Simulation summary

substitutional Rh at a lattice site 4.6 Å below the stepped Ir(211) surface
functional: r2SCAN+rVV10 on rescaled rev-vdW-DF2 geometries
remark: the same calculation in rev-vdW-DF2 missed its lab check on pure metals
substitution energy of Rh for Ir relative to bulk Rh and bulk Ir: -0.08 eV

H<sub>2</sub>O<sub>2</sub>-induced oxidation in water of the Si–Ge linkage in a Si(OH)<sub>3</sub>–Ge(GeH<sub>3</sub>)<sub>3</sub> cluster representing SiGe, extra explicit H2O: 3, etchant: 1 mol/L, reaction type: multistep oxidation
functional: r2SCAN-D4/SMD//B3LYP-D4
remark: this method missed its lab check
G<sub>rel</sub> of the reactant complex (RC) at 25 °C, with the infinitely separated reactants set to zero: 6.6 kJ/mol
ΔG of the adduct intermediate with respect to the separate reactants at 25 °C: 56.2 kJ/mol
ΔG(TS2) vs. separated reactants (Ge–O forming, Si–Ge and O–O breaking, H transfer, 25 °C): 48.5 kJ/mol
ΔG(separated reactants → product complex) at 25 °C: -443.0 kJ/mol

ScAl (Pm-3m), free-standing 3.1 nm thick (110) film, 13 atomic layers, 300 K, current along [001]
functional: RPBE on rescaled r2SCAN geometries
remark: not checked against measurements
width-normalised Sharvin conductance G<sub>Sh</sub>/W: 15.6 G₀/nm
Sharvin conductance per unit cross section G<sub>Sh</sub>/A: 0.387 ×10¹⁵ S/m²
area-normalized ballistic conductance relative to bulk: 1.02
(σ/τ)/(σ/τ)_bulk at equal constant τ: 0.925

HfZrO<sub>4</sub> (HZO) (Pc), W on the Hf site paired with Ga on the Hf site, polar orthorhombic phase, Hf and Zr in alternate (001) planes, charge 0, spin 1/2, about C1 symmetry, nucleus: Ga with 6 O at 1.93 to 2.25 Å, part of the defect, 3.71 Å from the atom with the most spin
functional: HSE
C<sub>Q</sub>(⁶⁹Ga): 9.52 MHz
asymmetry of the EFG tensor: 0.23
Voronoi spin population of the atom: 0.000 electrons

Ge(100)-(2×1), SH + H on every dimer, non-alternating (all SH on the same side of the dimer row), reaction S-H* + AlMe3 → S-AlMe2* + CH4 (first ligand exchange), surface cell area 1.28 nm²
functional: transition-state theory on HSE06-D3(BJ)//r2SCAN+rVV10
remark: r2SCAN+rVV10 missed its lab check on barriers
log10 of the reaction rate per free site in s⁻¹ from the gas at 1 Torr and 100 °C: 3.2
log10 of the reaction rate per free site in s⁻¹ from the gas at 1 Torr and 200 °C: 2.4
log10 of the reaction rate per free site in s⁻¹ from the gas at 1 Torr and 300 °C: 1.8
log10 of the reaction rate per free site in s⁻¹ from the gas at 1 Torr and 400 °C: 1.5
log10(k/s⁻¹) from the adsorbed state at 100 °C: 5.4
log10(k/s⁻¹) from the adsorbed state at 200 °C: 7.0

HfB2 (P6/mmm), dissolved K, rich limits set by the pure elements or spontaneous vacancies, ignoring other compounds
functional: r²SCAN
remark: this method missed its lab check; may not be converged with the cell's size; this route is in doubt
equilibrium activation energy for diffusion by the Hf vacancy mechanism, relative to its most stable site (Hf-rich limit): 10.60 eV
activation energy for Hf-vacancy-mediated diffusion at equilibrium under B-rich conditions, referenced to the most stable site: 7.39 eV

exchange reaction IrCl3(g) + SiH2Cl2(g) → IrHCl2(g) + SiHCl3(g)
functional: r2SCAN-D4//ωB97X-D3(BJ)
remark: not checked against measurements; strong spin-orbit coupling is left out
ΔH<sub>r</sub>(T = 298 K): -112.1 kJ/mol

tetragonal P4mm KNbO<sub>3</sub>(001) ferroelectric capacitor with Pt(001) electrodes under short-circuit boundary conditions, film of 16 cation planes ending in NbO<sub>2</sub> below and KO above, platinum (fcc) electrodes adopting the film's in-plane lattice, abrupt single-domain model, polarized toward the top interface by spontaneous reversal from the opposite polarity, planes counted from the interface P points away from
functional: r2SCAN+rVV10
remark: not checked against measurements
out-of-plane polar shift between the cation and anion sublattices at cation layer 13: 0.16 angstrom
out-of-plane polar shift between the cation and anion sublattices at cation layer 14: 0.09 angstrom
out-of-plane polar shift between the cation and anion sublattices at cation layer 15: 0.18 angstrom
out-of-plane polar shift between the cation and anion sublattices at cation layer 16: -0.14 angstrom

amorphous In-Ga oxide (In:Ga = 1:2), Ga atom (bonded to 5 O at 1.90 to 2.18 Å) (the higher in coupling of 2 such), defect-free, quenched sample 4
functional: HSE06 on r2SCAN geometries
remark: such values missed their lab check; a learned potential made the glass
NQCC C_Q for Ga-71: -11.2 MHz

clean Ru(0001), C atom (bonded to 3 H and Hf, and to 2 Ru of the surface) of intact adsorbed HfCp2Me2, surface coverage 0.99 nm⁻²
functional: RPBE ΔSCF on r2SCAN+rVV10 geometries
remark: its lab check passed, but had no case like this; partly dissociated, with a bond stretched by over 18%
C 1s core-level binding energy relative to E<sub>F</sub> (calibrated against one experimental peak): 284.72 eV

monoclinic HfO2 (P21/c), S on O's site next to interstitial H, charge 0, spin 1/2, on the O site with 3 Hf at a mean 2.08 Å, about C1 symmetry, nucleus: Hf with 6 O at 2.05 to 2.26 Å, 1 H at 2.36 Å and 1 S at 2.57 Å, 2.36 Å from the atom with the most spin
functional: HSE
remark: this charge is never the stable one; the isotropic part lacks core polarization
Hf-177 isotropic HFCC: -8.63 MHz
dipolar ¹⁷⁷Hf hyperfine coupling constant T (A∥ = a<sub>iso</sub> + 2T): -0.66 MHz

WN (tungsten mononitride) (Pm-3m), Sb on the W site
functional: optB86b-vdW on r2SCAN geometries
remark: not checked against measurements
heat of solution of antimony (references: bulk Sb and bulk W): 4.97 eV

MnCl2(10-14), reaction Mn* + 2 Cl* + THF(g) → Mn vacancy + MnCl2(THF)(g) at a top Mn atom (originally bonded to 5 Cl), 1.58 nm² cell
functional: r2SCAN+rVV10
remark: not checked against measurements
overall reaction energy per atom removed: 1.76 eV

In-Ga-Zn oxide (amorphous, 2:1:3 metal atomic ratio), In atom (bonded to 6 O at 2.08 to 2.33 Å), melt-quench model no. 5, without defects
functional: r²SCAN
remark: such values missed their lab check, which had only other elements; a learned potential made the glass
¹¹⁵In nuclear quadrupole coupling constant (C_Q): 112 MHz
asymmetry η<sub>Q</sub> of the quadrupole coupling tensor: 0.68

SiC (silicon carbide) (P6<sub>3</sub>mc), Cr substituting for Si at the 30° Si-core basal Shockley partial, 4H polytype, Burgers vector 1/3⟨1-100⟩, line along ⟨11-20⟩, glide plane (0001), core structure: glide set, with its core atoms paired along the line, one defect per 12.3 Å of line
functional: HSE06 on r2SCAN geometries
remark: the same calculation in r2SCAN missed its lab check in Si
defect–dislocation interaction energy, attraction counted as positive, Fermi energy 0.72 eV above the valence band edge: 0.69 eV
defect–dislocation interaction energy, attraction counted as positive, Fermi energy 2.96 eV above the valence band edge: 0.96 eV

hydrogen interstitial defect in a-In-W-O, In/W = 14/1, mean across samples
functional: HSE06 (relaxed in HSE06) + transition-state theory with r2SCAN prefactors
remark: a learned potential made the glass; the activation energy is too high, to judge by measurements on In-Ga-Zn oxides
log10 diffusion coefficient (cm²/s) of the defect with charge +1 at T = 100 °C: -18.1
log10 diffusion coefficient (cm²/s) of the defect with charge +1 at T = 200 °C: -14.7
log10 diffusion coefficient (cm²/s) of the defect with charge +1 at T = 300 °C: -12.4
log10 diffusion coefficient (cm²/s) of the defect with charge +1 at T = 400 °C: -10.8

α-quartz SiO2(10-10) with 7.6 vicinal silanols per nm², after adsorbing 1.5 HCl per nm², 1.31 nm² cell
functional: HSE06//r2SCAN+rVV10
VBM of the upper half of the slab vs. vacuum: -8.99 eV
lowest unoccupied state in the upper half of the slab, referenced to the vacuum level: -1.45 eV

TiAlN<sub>2</sub> (I4<sub>1</sub>/amd), V_Ti–S complex, S coordinated to 2 N, one Al atom shifted from its own site onto the Ti sublattice
functional: r²SCAN
remark: rough, from a coarse k-mesh
defect relaxation volume: 10.3 Å3

reaction Ni(dmap)2(g) + 2 Al(CH3)3(g) + H2(g) → Ni(s) + 2 Al(dmap)(CH3)2(g) + 2 CH4(g), dmap: 1-dimethylamino-2-propoxide
functional: ωB97M(2) with measured sublimation enthalpies
remark: the same calculation in ωB97M-V missed its lab check
298 K reaction enthalpy: -4.68 eV

bare β-Si3N4(0001), reaction SiH2(NEt2)2 → SiH2(NEt2)* + NEt2* (dissociative adsorption), 1.50 nm² surface cell
functional: RPBE//r2SCAN+rVV10
remark: r2SCAN+rVV10 missed its lab check on barriers; other bonds change too
reverse barrier height: 3.59 eV

CH<sub>2</sub> adsorbed on CH<sub>2</sub>CHCHCH<sub>2</sub>-precovered Mo(110) with 1.8 CH<sub>2</sub>CHCHCH<sub>2</sub> per nm², 1.12 nm² surface supercell
functional: optB88-vdW//rev-vdW-DF2
remark: the same calculation in rev-vdW-DF2 missed its lab check on clean surfaces; the layer has a lower arrangement that the search missed
formation energy ΔE<sub>f</sub> with respect to gaseous CH<sub>4</sub> and H<sub>2</sub>: 0.30 eV
E<sub>ads</sub> − E<sub>ads</sub>(clean surface), positive if weaker: 0.00 eV

clean Rh(111), surface Rh atom (bonded to 9 Rh, and to Zn of the adsorbate; level with the adsorbate-free surface's top heavy atom; one of 3 alike) beside the adsorbed product of the step ZnEt* → Zn* + Et* (earlier: ZnEt2 dissociates at its bond to Et), surface coverage 1.01 nm⁻²
functional: r2SCAN ΔSCF on r2SCAN+rVV10 geometries
remark: its lab check passed, but had no case like this; the product may have lower forms
Rh 3d5/2 core-level binding energy relative to E<sub>F</sub> (calibrated against one experimental peak): 306.77 eV
Rh 3d5/2 chemical shift referenced to the substrate's own Rh 3d5/2 line: -0.45 eV
initial-state component of the Rh 3d5/2 binding energy shift with respect to the substrate line: -0.54 eV
Rh 3d5/2 XPS shift due to final-state effects, measured from the substrate's own peak: 0.09 eV

In-Ga-Zn oxide (amorphous, 1:1:4 metal atomic ratio), O atom (of those within 4 Å) whose 1s level changes most at an O vacancy (charge +2)
functional: LAK ΔSCF on r2SCAN geometries
remark: not checked against measurements; a learned potential made the glass; without the cell's charged background, about 0.2 eV higher per unit of positive charge; some sites include a lasting rearrangement of the glass
O 1s ⟨ΔE<sub>b</sub>⟩ over 24 sites (zero at the mean O binding energy of the film without defects): 0.40 eV
O 1s BE shift vs. the defect-free film's O mean (lowest of 24 sites): -0.69 eV
O 1s chemical shift with respect to the average O 1s binding energy in the defect-free film, highest of 24 sites: 1.31 eV
mean O 1s binding-energy shift of the 4 sites coordinated by 1 Ga and 3 Zn, referenced to the mean for O in the defect-free film: 0.62 eV
average O 1s chemical shift for oxygen bonded to 1 In, 1 Ga and 1 Zn (5 sites, relative to the mean oxygen binding energy in the defect-free film): 0.23 eV
O 1s BE shift vs. the defect-free film's O mean (average of the 4 sites with 4 Zn as bonded neighbors): 0.33 eV

bare, unpassivated (101) surface of the anatase polymorph of TiO<sub>2</sub>, N atom (bonded to 3 F, and to Ti of the surface) of intact adsorbed NF3, surface coverage 0.86 nm⁻²
functional: PBEsol ΔSCF on r2SCAN+rVV10 geometries
remark: its lab check passed, but had no case like this; at best metastable, as a reacted form is lower; less sure, as electrons probably drifted into a level that the hole pulls down
N 1s binding energy (referenced to the vacuum level of the adsorbate-free surface, calibrated to one measured line): 413.03 eV

amorphous ternary oxide containing indium and zinc in a mole ratio of 1 to 5, O atom (neighbours Zn at 1.96 Å (which has 4 O), Zn at 2.01 Å (4 O), Zn at 2.06 Å (4 O), Zn at 2.08 Å (5 O)), non-defective cell, melt-quench realization 3, spectrum broadened by 1 eV, photon energies calibrated using the experimental ZnO peak
functional: r2SCAN with half a core hole
remark: such values missed their lab check; a learned potential made the glass
rising-edge energy at 0.25 Mb in the O K-edge absorption spectrum: 531.59 eV
centroid energy of the O K-edge absorption spectrum between 528 and 548 eV: 538.53 eV
E<sub>peak</sub> (O K-edge XAS, peak 1 of 3): 533.9 eV
energy position of oxygen K-edge XANES peak 2 of 3: 536.1 eV
photon energy at the 3rd of 3 O K-edge absorption maxima: 541.6 eV

an extra Ni atom in amorphous GeSe, charge +1, mean over cells' lowest sites
functional: r²SCAN
remark: this method missed its lab check; a learned potential made the glass; charge or spin leaves the guest in some cells
first-neighbour distance of the Ni atom: 2.30 angstrom

the reaction Ni(acac)2* → Ni(CH3C(O)CC(CH3)O)(acac)* + H* on Al/Ni-terminated NiAl(110) precovered with 4.9 C2H5 per nm², 1.64 nm² cell, acac: acetylacetonate
functional: optB88-vdW//rev-vdW-DF2
remark: the same calculation in rev-vdW-DF2 missed its lab check on clean surfaces' barriers
transition-state energy relative to the adsorbed reactant: 2.26 eV
saddle-point energy with respect to the gaseous reactant: 1.21 eV

W<sub>2</sub>C (tungsten semicarbide) (P-31m), Ir on the C site, lowest-energy inequivalent site, rich limits bounded by the elemental phases or spontaneous vacancy formation, competing compounds not considered
functional: r²SCAN
remark: not checked against measurements
Ir impurity formation energy in the W-rich limit, referenced to bulk Ir: 4.33 eV
Ir impurity formation energy in the C-rich limit, referenced to bulk Ir: 4.42 eV

aqueous cleavage of the Si-Si bond of SiH(OSiH3)2-SiH3 (a cluster model of silicon's native oxide) by F⁻ with NH4⁺, 3 extra explicit H2O, [preassociated etchant] = 1 M, associative mechanism
functional: ωB97M-V/SMD//B3LYP-D4
remark: this method missed its lab check; B3LYP-D4 and ωB97M-V disagree, so the saddle may be misplaced
gas-phase electronic contribution to ΔG‡ at 25 °C: -31.5 kJ/mol
continuum solvation contribution to the Gibbs energy of activation at 25 °C: 19.0 kJ/mol
ΔZPE term of the free-energy barrier ΔG‡ at 25 °C: 8.2 kJ/mol
thermal enthalpy correction to ΔG‡ (excluding ZPE) at 25 °C: -0.9 kJ/mol
entropy term (-TΔS) of the free energy barrier at 25 °C: 60.8 kJ/mol

In-Lu co-doped wurtzite AlN with 4.17% In and 4.17% Lu on the cation sites, zero external stress, random alloy modelled by one Al<sub>44</sub>In<sub>2</sub>Lu<sub>2</sub>N<sub>48</sub> SQS
functional: HSE06 on r2SCAN+rVV10 geometries
remark: this method missed its lab check
computed band gap (counting any defect levels): 5.0 eV

cubic strontium titanium oxide (Pm-3m), Sc on the Ti site
functional: DD-RSH-CAM
r<sub>min</sub>(Sc–O), charge state q = +1: 1.96 angstrom
off-center distance of the Sc dopant, charge state +1: 0.10 angstrom
r<sub>min</sub>(Sc–O), charge state q = -1: 2.05 angstrom
off-center distance of the Sc dopant, charge state -1: 0.00 angstrom

SiH<sub>2</sub>I–I bond-breaking step SiH<sub>2</sub>I<sub>2</sub>* → SiH<sub>2</sub>I* + I* on Si-terminated CoSi<sub>2</sub>(111) with 1.8 PF<sub>3</sub> nm⁻² preadsorbed, 1.12 nm² surface supercell
functional: harmonic transition-state theory on rev-vdW-DF2
remark: this method missed its lab check on clean surfaces' barriers; any barrier to entering the layer is left out
decadic logarithm of the reactive sticking coefficient at 300 °C in the absence of blocking by the layer: -3.8